rock-salt tin arsenide, under 1.5 GPa
functional: optB88-vdW
computed VBM–CBM gap: 0.0 eV

KTaO3 (Pm-3m)
functional: GW (G0W0@PBE)
computed VBM–CBM gap: 3.3 eV
experiment: band gap = 3.6 eV (perovskite)

B3 beryllium telluride, under 4 GPa
functional: HSE06
computed VBM–CBM gap: 2.5 eV
experiment: BeTe (zinc blende, F-43m) at ambient pressure: band gap = 2.8 eV (300 K, indirect, optical reflection)

AlN<sub>2</sub>Sc (R-3m, No. 166)
functional: PBEsol
computed VBM–CBM gap: 0.7 eV

GePtZr (F-43m, No. 216), under biaxial strain of -2% in the (111) plane
functional: PBE0@PBE
computed VBM–CBM gap: 2.0 eV

aluminum arsenide (AlAs)
functional: r2SCAN
computed VBM–CBM gap: 1.8 eV
experiment: band gap = 2.16 eV (cubic, indirect)

gallium arsenide (GaAs), under 4 GPa
functional: HSE06@PBE
computed VBM–CBM gap: 1.7 eV
experiment: GaAs (zincblende, F-43m) at ambient pressure: band gap = 1.4 eV

L10 CuNi
functional: PBE
computed VBM–CBM gap: 0.0 eV